Simulation summary

CaMgCl₄ (space group P-3m1, No. 164) was studied in r2SCAN+rVV10, where its volume equals 25 Å³/atom.
Within GGA-PBEsol, ordered W₀.₅Mo₀.₅Si₂ (space group P4/mmm, No. 123) (uniaxially strained by +2% along [110], zero transverse strain) is found to have a mean distance to the nearest neighbour of 2.589 Å, a shortest distance from Si to its first shell of neighbours of 2.571 Å and a longest distance from Si to its first shell of neighbours of 2.662 Å.
ordered MnSe₀.₂₅Te₀.₇₅ (space group P4mm, No. 99) (+1% isotropic strain within the (001) plane) was studied in GGA-PBE, where its largest spin moment on one atom equals 3.630 μB.
ScInN2 (space group P3m1) was studied in HSE, where its theoretical band gap equals 2.5 eV.
Within MACE-MPA-0 (machine-learned potential), CoAuSi₂ (space group Pmn2₁, No. 31) is found to have a lowest optical phonon at the zone centre (negative if imaginary) of 46.44 cm⁻¹.
Within GGA-PBEsol, Ba2Ti2Fe2As4O (space group I4/mmm) (+2.25% shear strain between [001] and [110]) is found to have a mean distance to the nearest neighbour of 2.462 Å, a shortest distance from Fe to its first shell of neighbours of 2.297 Å and a longest distance from Fe to its first shell of neighbours of 2.303 Å.
Within AM05, LaScO₃ (space group P3m1, No. 156) (at a pressure of 8 GPa) is found to have a mean electron effective mass of 1.07 m_e.
MnPtNi₂ (space group Pmm2, No. 25) (-0.8% isotropic strain within the (010) plane) was studied in SevenNet-0 (machine-learned potential), where its volume equals 13 Å³/atom.
Within GGA-PBE, KTiS2 (space group R-3m) is found to have a volume of 21 Å³/atom.
CdCl2-type NiCl₂ (space group R-3m, No. 166) was studied in r2SCAN+rVV10 (remark: without LO-TO splitting), where its highest zone-center phonon frequency equals 277 cm-1.
Within SevenNet-0 (machine-learned potential), LaNbInC (space group P6₃mc, No. 186) is found to have a lowest optical phonon at the zone centre (negative if imaginary) of 38.06 cm⁻¹.
Within PW91, FeMnCuNi (space group Pmmm) (remark: not the ground state) is found to have a net magnetic moment of 1.5 μB/atom.
AuAg₂Sn (space group P-6m2, No. 187) was studied in GGA-PBEsol, where its lowest optical phonon at the zone centre (negative if imaginary) equals 40.92 cm⁻¹.
Within GGA-PBEsol, AlP (space group R-3m, No. 166) is found to have a theoretical band gap of 0.6 eV. In the lab, AlP (F-43m) shows a band gap of 2.45 eV (300 K).
Within GGA-PBE, Ca₂PbCl₆ (space group P-3m1, No. 164) is found to have a hole mass (harmonic mean over directions) of 1.329 m_e, a shear modulus (Hill average) of 11.23 GPa, a Young's modulus (Hill average) of 30.65 GPa, an elastic constant C11 of 51.49 GPa and an elastic constant C12 of 27.25 GPa.
Within PET-MAD-S 1.6 (machine-learned potential), Zn2GeSiN4 (space group Pc) is found to have a formation energy of -0.7 eV/atom.
MnCoFe₆ (space group Pmm2, No. 25) (at a pressure of 12 GPa) was studied in GGA-PBEsol, where its density of states within about 0.2 eV of the Fermi level equals 1.132 states/eV per atom.
Within GGA-PBEsol, Co₂PtNiSi₄ (space group Pm, No. 6) is found to have a shortest distance from Si to its first shell of neighbours of 2.227 Å and a longest distance from Si to its first shell of neighbours of 2.704 Å.
Within GGA-PBE, NbNiSi (space group P4₂22, No. 93) is found to have a theoretical band gap of 0.0 eV.
Within rev-vdW-DF2, ScBN₂ (space group P-6m2, No. 187) is found to have a formation energy of -0.1 eV/atom.
Within bond-order (force field), CdZn7Te8 (space group R3m) (+1% biaxial strain in the (0001) plane) is found to have an energy relative to the unstrained cell of 1.491 meV/atom and a mean in-plane stress, positive in tension of 0.826 GPa.
Ni₂V₂N (space group P4/mmm, No. 123) was studied in DFT-LDA (remark: doubtful: it includes the strain energy of another functional's geometry), where its formation energy equals -0.5 eV/atom.
BaSrFeBiO₆ (space group F-43m, No. 216) was studied in GGA-PBEsol (remark: not the ground state), where its net magnetic moment equals 0.3 μB/atom.
Mg₂TiZrO₆ (space group R3, No. 146) was studied in rigid-ion Morse (force field), where its bulk modulus equals 155 GPa.
Within MACE-MPA-0 (machine-learned potential), BaTe (space group Fm-3m, No. 225) (using the EuTe cell parameters) is found to have a bulk modulus of 72 GPa. Experimentally, unstrained BaTe (6-coordinated) has a bulk modulus of 29.4 GPa.
Within PET-OMAD-S (machine-learned potential), Hf2Ti5N7 (space group Immm) (-3.6% biaxial strain in the (001) plane) is found to have an energy relative to the unstrained cell of 43.91 meV/atom and a mean in-plane stress, positive in tension of -20.95 GPa.
MgLuIn₃Al₃ (space group P-4m2, No. 115) was studied in PET-OMat-S (machine-learned potential), where its volume equals 21 Å³/atom.
Mo₃VS₇Se (space group P3m1, No. 156) (-1% isotropic strain within the (0001) plane) was studied in DFT-LDA (remark: doubtful), where its energy relative to the unstrained cell equals 3.095 meV/atom and its mean in-plane stress, positive in tension equals -2.888 GPa.
Within r²SCAN, In5P3Sb2 (space group R3m) is found to have a theoretical band gap of 0.0 eV.
TaMnCoAl (space group F-43m, No. 216) (uniaxially strained by +1.5% along [110], zero transverse strain) was studied in GGA-PBE, where its energy relative to the unstrained cell equals 3.295 meV/atom and its uniaxial stress, positive in tension equals 5.433 GPa.
Within GGA-PBEsol, rock-salt TiC (+3% isotropic strain within the (111) plane) is found to have a density of states at the Fermi level of 0.159 states/eV per atom, an energy relative to the unstrained cell of 28.20 meV/atom and a mean in-plane stress, positive in tension of 14.81 GPa.
Within MACE-MPA-0 (machine-learned potential), RbLaGe₂O₆ (space group P4/mmm, No. 123) is found to have a lowest optical phonon at the zone centre (negative if imaginary) of 110.7 cm⁻¹.